Computed values

| Compound | System | Theory | Remark | Result |
|---|---|---|---|---|
| adsorbed layer of chlorine atoms on the mixed Mo–N termination of beta-Mo<sub>2</sub>N(001) | supercell area of 1.08 nm² | r2SCAN+rVV10//rev-vdW-DF2 | not checked against measurements | average formation energy per adsorbed species at 0.9 per square nanometre, relative to Cl<sub>2</sub> in the gas phase -3.09 eV; average formation energy per adsorbed species at 3.7 per square nanometre, relative to Cl<sub>2</sub> in the gas phase -3.08 eV; average formation energy per adsorbed species at 5.6 per square nanometre, relative to Cl<sub>2</sub> in the gas phase -3.05 eV; average formation energy per adsorbed species at 6.5 per square nanometre, relative to Cl<sub>2</sub> in the gas phase -2.93 eV; average formation energy per adsorbed species at 7.4 per square nanometre, relative to Cl<sub>2</sub> in the gas phase -2.80 eV; average formation energy per adsorbed species at 9.3 per square nanometre, relative to Cl<sub>2</sub> in the gas phase -2.58 eV |
| an adlayer of atomic Ta on N-terminated ε-TaN(10-11) | 1.12 nm² cell | r2SCAN+rVV10//rev-vdW-DF2 | not checked against measurements | adsorbate formation energy averaged over the layer, 0.9 nm⁻², taking Ta(s) as the zero of energy for Ta 1.78 eV; adsorbate formation energy averaged over the layer, 14.3 nm⁻², taking Ta(s) as the zero of energy for Ta 0.50 eV |
| OH* on Co/Si-terminated CoSi<sub>2</sub>(110) | supercell area of 1.21 nm² | optB88-vdW//rev-vdW-DF2 | not checked against measurements | ΔE<sub>f</sub> per adsorbate at 0.8 nm^-2 vs. H<sub>2</sub>O(g) and H<sub>2</sub>(g), mean -1.07 eV; ΔE<sub>f</sub> per adsorbate at 3.3 nm^-2 vs. H<sub>2</sub>O(g) and H<sub>2</sub>(g), mean -0.99 eV; ΔE<sub>f</sub> per adsorbate at 8.2 nm^-2 vs. H<sub>2</sub>O(g) and H<sub>2</sub>(g), mean -0.96 eV; ΔE<sub>f</sub> per adsorbate at 13.2 nm^-2 vs. H<sub>2</sub>O(g) and H<sub>2</sub>(g), mean -0.90 eV |
| an adlayer of C2H5 on Cu(111) | 0.9 nm² cell | RPBE//rev-vdW-DF2 | - | ΔE<sub>f</sub> per adsorbate at 7.8 nm^-2 vs. CH<sub>4</sub>(g) and H<sub>2</sub>(g), mean 2.84 eV; ΔE<sub>f</sub> per adsorbate at 8.9 nm^-2 vs. CH<sub>4</sub>(g) and H<sub>2</sub>(g), mean 3.19 eV; ΔE<sub>f</sub> per adsorbate at 10.0 nm^-2 vs. CH<sub>4</sub>(g) and H<sub>2</sub>(g), mean 3.47 eV |
| an adlayer of Me-amd on Ru(10-15) | 1.35 nm² cell, Me-amd: N,N'-dimethylacetamidinate | optB88-vdW//rev-vdW-DF2 | not checked against measurements | adlayer formation energy per adsorbate at 0.7 nm⁻², from CH<sub>4</sub>(g), NH<sub>3</sub>(g) and H<sub>2</sub>(g) 1.81 eV; adlayer formation energy per adsorbate at 1.5 nm⁻², from CH<sub>4</sub>(g), NH<sub>3</sub>(g) and H<sub>2</sub>(g) 1.99 eV; adlayer formation energy per adsorbate at 2.2 nm⁻², from CH<sub>4</sub>(g), NH<sub>3</sub>(g) and H<sub>2</sub>(g) 2.18 eV; adlayer formation energy per adsorbate at 3.0 nm⁻², from CH<sub>4</sub>(g), NH<sub>3</sub>(g) and H<sub>2</sub>(g) 2.22 eV; adlayer formation energy per adsorbate at 3.7 nm⁻², from CH<sub>4</sub>(g), NH<sub>3</sub>(g) and H<sub>2</sub>(g) 2.53 eV |
| layer of adsorbed C5H7O2 on a Mo(110) slab | 1.12 nm² cell, acac: acetylacetonate | optB88-vdW//rev-vdW-DF2 | not checked against measurements; a forced packing, past saturation | adlayer formation energy per adsorbate at 4.5 nm⁻², from CH<sub>4</sub>(g), H<sub>2</sub>O(g) and H<sub>2</sub>(g) 3.60 eV |
| NH<sub>2</sub> adsorbate layer on the Si termination of ZrSi<sub>2</sub>(021) (axis convention c < a < b) | supercell area of 0.92 nm² | RPBE//rev-vdW-DF2 | not checked against measurements; the surface itself rearranges | ΔE<sub>f</sub> per adsorbate at 8.7 nm^-2 vs. NH<sub>3</sub>(g) and H<sub>2</sub>(g), mean -0.26 eV; ΔE<sub>f</sub> per adsorbate at 10.9 nm^-2 vs. NH<sub>3</sub>(g) and H<sub>2</sub>(g), mean -0.09 eV; ΔE<sub>f</sub> per adsorbate at 13.1 nm^-2 vs. NH<sub>3</sub>(g) and H<sub>2</sub>(g), mean 0.04 eV; ΔE<sub>f</sub> per adsorbate at 14.2 nm^-2 vs. NH<sub>3</sub>(g) and H<sub>2</sub>(g), mean 0.09 eV |
| NH<sub>2</sub>/PtSi(011), Si-terminated (axes b < a < c) | supercell area of 1.58 nm² | RPBE//rev-vdW-DF2 | not checked against measurements; the surface itself rearranges | ΔE<sub>f</sub> per adsorbate at 10.1 nm^-2 vs. NH<sub>3</sub>(g) and H<sub>2</sub>(g), mean -0.19 eV |
| CH<sub>3</sub>C adlayer on the Sc/Si-terminated ScSi(010) surface (c < a < b) | supercell area of 1.16 nm² | rev-vdW-DF2 | not checked against measurements | ΔE<sub>f</sub> per adsorbate at 6.0 nm^-2 vs. CH<sub>4</sub>(g) and H<sub>2</sub>(g), mean 1.97 eV; ΔE<sub>f</sub> per adsorbate at 6.9 nm^-2 vs. CH<sub>4</sub>(g) and H<sub>2</sub>(g), mean 2.02 eV; ΔE<sub>f</sub> per adsorbate at 7.7 nm^-2 vs. CH<sub>4</sub>(g) and H<sub>2</sub>(g), mean 2.10 eV; ΔE<sub>f</sub> per adsorbate at 8.6 nm^-2 vs. CH<sub>4</sub>(g) and H<sub>2</sub>(g), mean 2.21 eV |
| atomic O overlayer on the Si-terminated (112) plane of WSi<sub>2</sub> with tetragonal crystal structure | supercell area of 1.24 nm² | rev-vdW-DF2 | not checked against measurements; the surface itself rearranges; at best metastable in rev-vdW-DF2; may be far too high, as forms that rebuild the surface were set aside | average formation energy per adsorbed species at 19.3 per square nanometre, relative to O<sub>2</sub> in the gas phase -3.22 eV |
| an adlayer of SiH on Ni/Si-terminated NiSi(010) (axes b < a < c) | 1.16 nm² cell | optB88-vdW//rev-vdW-DF2 | not checked against measurements; lies above a mixture of thinner and denser layers in rev-vdW-DF2 | ΔE<sub>f</sub> per adsorbate at 3.5 nm^-2 vs. SiH<sub>4</sub>(g) and H<sub>2</sub>(g), mean -0.81 eV; ΔE<sub>f</sub> per adsorbate at 8.7 nm^-2 vs. SiH<sub>4</sub>(g) and H<sub>2</sub>(g), mean -0.62 eV; ΔE<sub>f</sub> per adsorbate at 10.4 nm^-2 vs. SiH<sub>4</sub>(g) and H<sub>2</sub>(g), mean -0.50 eV |
| Si-terminated NiSi<sub>2</sub>(111) with an adlayer of Ni atoms | supercell area of 1.15 nm² | rev-vdW-DF2 | not checked against measurements; the surface itself rearranges; may be far too high, as forms that rebuild the surface were set aside | adsorbate formation energy averaged over the layer, 23.4 nm⁻², taking Ni(s) as the zero of energy for Ni -0.02 eV |